When mercuric selenide (P42/mnm, tetragonal) (on the lattice of HgS) is calculated with HSE06, the calculated direct band gap is 0.185 eV. Measurements on unstrained HgSe (F-43m) find a band gap of 0.0 eV (zero-gap material).

We ran PET-OMat-S (machine-learned potential) on MgNiPdAl (I4/mmm, tetragonal) and found that its E_form is -0.62 eV/atom.

When ScIn2AlN4 (I-4) is calculated with LDA, the average volume per atom is 13.3 Å^3/atom.

When Ge4TeSSe6 (P3m1, trigonal) is calculated with r2SCAN+rVV10, the average volume per atom is 23.3 Å^3/atom.

We ran PBEsol on Mg3Zn4S5Se2 (R3m, rhombohedral) (+2.4% shear strain between [0001] and [11-20]) and found that its softest optical mode frequency at q = 0 (negative if unstable) is 26.63 1/cm.

We ran PBEsol on TiMo5RuAg (Pmm2, orthorhombic) and found that its elastic Debye temperature θD is 384.8 K.

When Ag2InBS4 (I-4) (+3% biaxial strain in the (001) plane) is calculated with r2SCAN+D3(BJ), the E_strain is 6.744 meV per atom and the average in-plane stress (tensile positive) is 1.769 GPa.

We ran HSE06 on Ti2WAl5 (Pmm2, orthorhombic) and found that its K0 is 134 GPa.

We ran r2SCAN+rVV10 on SnZnS2 (R3m, rhombohedral) (-0.75% biaxial strain in the (0001) plane) and found that its out-of-plane strain normal to (0001) is 0.403 %.

We ran LDA on Hg3SSeTe (P3m1, trigonal) and found that its calculated VBM–CBM gap is 0.00 eV.

We ran HSEsol on α-SnS (Pnma) and found that its calculated direct band gap is 1.676 eV. In the lab, SnS (Pnma) shows a smallest direct gap of 1.3 eV (orthorhombic, bulk).

When ordered Mg0.5Zn0.5O (R3m, rhombohedral) (at 2.5 GPa) is calculated with PBEsol, the average volume per atom is 11.6 Å^3/atom.

We ran MACE-MPA-0 (machine-learned potential) on TiNb5Fe4Pd2 (I4/mmm, tetragonal) and found that its average volume per atom is 15.0 Å^3/atom.

We ran r2SCAN on Sc3In3BN7 (R3m, rhombohedral) (remark: without LO-TO splitting) and found that its top zone-centre optical mode is 690 1/cm.

When ScIrRhSi2 (I-4m2) is calculated with HSE06, the E_form is -1.20 eV/atom.

When Ba2FeTaO6 (Fm-3m) is calculated with PBEsol (remark: not the ground state), the E_form is -2.66 eV/atom.